DFT results

Calculations on a nanosheet of 2H-WSSe (1L) with PBE (remark: doubtful) yield an electron affinity of 3.3 eV.

With LDA, we obtain for HfSnSe2Te2 (Pm) a density of states within about 0.2 eV of the Fermi level of 0.241 states/eV per atom.

With PBEsol, we obtain for a (010)-oriented Ta₂O₅ surface (No. 65) (6.6 Å slab) (remark: doubtful: it includes the strain energy of another functional's geometry) a surface energy of 0.8 J/m².

Calculations on a neutral B monovacancy (V_B) in ZnBaBO₃F (No. 174) (28-atom supercell) with PBE yield a net spin moment of the cell of 1 μB and a largest spin moment on one atom of 0.256 μB.

With LDA, we obtain for Y4PS3 (Pm-3m) a density of states within about 0.4 eV of the Fermi level of 0.345 states/eV per atom.

Calculations on Sb replacing Te (Sb_Te) in a sheet of InTe (site fraction 1/18) with PET-OMat-S+D3(BJ) (machine-learned potential) yield a substitution energy of 1.2 eV.

With PBE+D3(BJ), we obtain for a nanosheet of Bi2Te3-type In₂Te₃ (1L) a density of states within about 0.2 eV of the Fermi level of 0.392 states/eV per atom.

Calculations on SnGa₂Ag₉ (No. 164) with PET-MAD-S 1.6 (machine-learned potential) yield a formation energy of 0.0 eV per atom.

With PBEsol, we obtain for P replacing O (P_O) (site 1 of 3) in TiPbO₃ (No. 25) (doped at 1 in 18, biaxially strained by +0.75% in the (100) plane) (remark: doubtful: the moment doesn't fit the electron count, so bands are partly filled on this k-mesh) a net spin moment of the cell of 0.841 μB and a largest spin moment on one atom of 0.233 μB.

With r²SCAN, we obtain for a nanosheet of BP (No. 194) (2-layer) an electron effective mass of 0.09 electron masses.

Calculations on a (112̄0)-oriented GaLiSe₂ surface (No. 160) (8.1 Å slab) with LDA yield an ionization energy of 5.9 eV.

Calculations on a nanosheet of GeSb₂Se₄ (No. 160) (2-layer) with rev-vdW-DF2 (remark: doubtful) yield a work function of 4.7 eV.

Calculations on a (0001)-oriented In₃Ni₂ surface (No. 164) (5.3 Å slab) with PBEsol yield a surface energy of 1.1 J/m².

Calculations on the (001) surface of rutile MgF2 (P42/mnm) (4.5 Å film) with LDA yield an electron affinity of 2.1 eV.

Calculations on a (110)-oriented SnHfS₄ surface (No. 74) (5.2 Å slab) with LDA (remark: doubtful: it includes the strain energy of another functional's geometry) yield a surface energy of 0.6 J/m².

With r²SCAN, we obtain for Cu replacing Mg (Cu_Mg) in beta-Mg₂Si (site fraction 1/32) a lattice constant a of 6.315 Å, a mean distance from the doped site to its 4 nearest neighbours of 2.676 Å and a change in volume per atom of -1.072 %.

As measured, TaSi2 (P6222) has a work function of 4.71 eV (298 K). Calculations on the (0001) surface of C40 TaSi2 (P6222) (13.1 Å film) with PBE yield a work function of 4.4 eV.

With PBE, we obtain for a neutral Ga monovacancy (V_Ga) in ordered Al₀.₅Ga₀.₅P (No. 115) (32-atom supercell) (remark: doubtful: the moment doesn't fit the electron count, so bands are partly filled on this k-mesh) a net spin moment of the cell of 1.889 μB and a largest spin moment on one atom of 0.169 μB.

Calculations on neutral Ga on the Ge site (Ga_Ge) in Ga₂CdGeN₄ (No. 82) (32-atom supercell) with PBEsol yield a mean outward shift of the defect site's first shell of neighbours of 0.058 Å and a largest shift of a host atom of 0.058 Å.

With vdW-DF-C09, we obtain for the (110) surface of Mn2PdNi (P4/mmm) (8.1 Å film) (remark: doubtful: it includes the strain energy of another functional's geometry) a surface energy of 2.3 J/m².

Calculations on a nanosheet of TaTe₂ (No. 194) (1L) with PBE+D3(BJ) yield a density of states within about 0.2 eV of the Fermi level of 0.684 states/eV per atom.

Calculations on a nanosheet of Sb₂S₃ (No. 12) (2-layer) with HSE06@PBE yield an electron affinity of 4.6 eV.

With r²SCAN, we obtain for a (112̄0)-oriented CuPt-ordered GaP₀.₅As₀.₅ surface (No. 160) (7.8 Å slab) an electron affinity of 4.0 eV.

Calculations on the (111) surface of Cu (Fm-3m) (4.2 Å film) with PW91 yield a density of states within about 0.2 eV of the Fermi level of 0.345 states/eV per atom.